Calculated properties

* NaLi₂BiO₄ (Cmmm, #65): DFT-PBEsol net moment 0.00 μB/atom
* MgAl₂Cl₆ (R-3, #148): r2SCAN+rVV10 net moment 0.00 μB/atom
* BaAg2SiSe4 (I-42m): r2SCAN+rVV10 net moment 0.00 μB/atom
* Lu₅Re₂C₇ (Cmmm, #65): DFT-r2SCAN net moment 0.00 μB/atom